Computed values

Sr3Cr(BO3)3 [R-3] | r²SCAN+U | electron mass (in the ab plane) 21 m_e | electron mass (along c) 3.3 m_e
C18H16O2 [P21/c] | r²SCAN+rVV10 | electron mass (along b) 1.1 m_e | electron mass (at 7° from c) 2.4 m_e | electron mass (at 7° from the normal to the bc plane) 9.0 m_e